First-principles data

BN (space group F-43m), C on N's site next to interstitial H, charge -1, spin 1/2, about Cs symmetry, nucleus: N with 4 B at 1.55 to 1.57 Å, 2.54 Å from the atom with the most spin by DD-PBE0 on HSE06 geometries (remark: this charge is never the stable one) => isotropic ¹⁴N hfcc 9.31 MHz, ¹⁴N anisotropic hyperfine constant b (A∥ = a + 2b) 0.60 MHz, ¹⁴N NQCC -0.14 MHz, net spin within the atom's Voronoi cell 0.016 electrons
wurtzite AlN (space group P63mc), Co on Al's site, charge +1, spin 5/2, about C3v symmetry, nucleus: N with 1 Co at 1.90 Å and 3 Al at 1.92 Å, 1.9 Å from the atom with the most spin, mean of 4 alike by DFT-HSE06 => isotropic ¹⁴N hfcc 5.98 MHz, ¹⁴N anisotropic hyperfine constant b (A∥ = a + 2b) 1.96 MHz, ¹⁴N NQCC 1.23 MHz, EFG asymmetry (V<sub>xx</sub> − V<sub>yy</sub>)/V<sub>zz</sub> 0.01, net spin within the atom's Voronoi cell 0.373 electrons, atomic s spin population ρ<sub>s</sub> (PAW sphere) 0.015 electrons
beta-Si3N4 (space group P63/m), Ag on Si's site, charge -1, spin 1, about Cs symmetry, nucleus: N with 3 Si at 1.72 to 1.74 Å, 4.62 Å from the atom with the most spin by DD-PBE0 on HSE06 geometries => isotropic ¹⁴N hfcc 3.83 MHz, ¹⁴N anisotropic hyperfine constant b (A∥ = a + 2b) 1.34 MHz, ¹⁴N NQCC -2.10 MHz, net spin within the atom's Voronoi cell 0.047 electrons
gallium nitride, defect pair of Cd incorporated on the Ga sublattice and In incorporated on the Ga sublattice (Cd<sub>Ga</sub>–In<sub>Ga</sub>), charge 0, spin 1/2, about Cs symmetry, nucleus: N with 2 Ga at 1.89 Å, 1 In at 2.11 Å and 1 Cd at 2.14 Å, 3.39 Å from the atom with the most spin by DFT-HSE06 => isotropic ¹⁴N hfcc 7.16 MHz, ¹⁴N anisotropic hyperfine constant b (A∥ = a + 2b) 7.48 MHz, ¹⁴N NQCC 0.86 MHz, EFG asymmetry (V<sub>xx</sub> − V<sub>yy</sub>)/V<sub>zz</sub> 0.33, net spin within the atom's Voronoi cell 0.146 electrons, atomic s spin population ρ<sub>s</sub> (PAW sphere) 0.005 electrons